First-principles data

formula & symmetry & case & functional & remark & result \\
\hline
zinc blende GaAs & F-43m, no. 216 & O-on-As substitution & HSE06 hybrid DFT & - & M$_{tot}$ (q = +1) 0 μB \\
baddeleyite (ZrO$_{2}$) & - & La-on-Zr substitution next to a La-on-Zr substitution & HSE06 hybrid DFT & the host may rearrange around La_Zr–La_Zr(0) & M$_{tot}$ (q = 0) 0 μB \\
C & Fd-3m, no. 227 & B-vacancy complex & HSE06 hybrid DFT & - & M$_{tot}$ (q = +1) 0 μB; M$_{tot}$ (q = 0) 1 μB; M$_{tot}$ (q = -1) 2 μB; M$_{tot}$ (q = -2) 1 μB \\
zinc-blende CdTe & F-43m & vacancy of Te next to a vacancy of Te & HSE06 hybrid DFT & - & M$_{tot}$ (q = +4) 0 μB; M$_{tot}$ (q = +2) 0 μB; M$_{tot}$ (q = 0) 0 μB \\
diamond-cubic Ge & Fd-3m & In on Ge's site next to interstitial H & HSE06 hybrid DFT & - & M$_{tot}$ (q = 0) 0 μB \\
HfSiO$_{4}$ & I4$_{1}$/amd, no. 141 & B-on-Si substitution next to a Ti-on-Hf substitution & HSE06 hybrid DFT & the host may rearrange around B_Si–Ti_Hf(+2) & M$_{tot}$ (q = +2) 3 μB \\
monoclinic HfO2 & P21/c & In on Hf's site next to In on Hf's site & HSE06 hybrid DFT & - & M$_{tot}$ (q = 0) 0 μB; M$_{tot}$ (q = -2) 0 μB \\
ordered Hf$_{0.5}$Zr$_{0.5}$O$_{2}$ & Pc, no. 7 & Mg-on-Hf substitution next to an Y-on-Zr substitution, ordered mixed crystal & HSE06 hybrid DFT & the host may rearrange around Mg_Hf–Y_Zr(0) & M$_{tot}$ (q = 0) 1 μB \\
wurtzite GaN & P6$_{3}$mc, no. 186 & Ca-on-Ga substitution next to the Ga vacancy & HSE06 hybrid DFT & the host may rearrange around Ca_Ga–v_Ga(-1); Ca_Ga–v_Ga can rearrange into a lower defect & M$_{tot}$ (q = -1) 1 μB \\
diamond cubic Si & Fd-3m & Au on Si's site next to Ge on Si's site & HSE06 hybrid DFT & another spin is within 0.1 eV & M$_{tot}$ (q = +1) 2 μB; M$_{tot}$ (q = 0) 3 μB; M$_{tot}$ (q = -1) 0 μB \\
theta-Al$_{2}$O$_{3}$ & - & N-on-O substitution & HSE06 hybrid DFT & - & M$_{tot}$ (q = +3) 0 μB; M$_{tot}$ (q = +2) 1 μB; M$_{tot}$ (q = +1) 0 μB; M$_{tot}$ (q = 0) 1 μB; M$_{tot}$ (q = -1) 0 μB \\
rutile SnO2 & P42/mnm & F on O's site next to Sb on Sn's site & HSE06 hybrid DFT & - & M$_{tot}$ (q = +2) 0 μB \\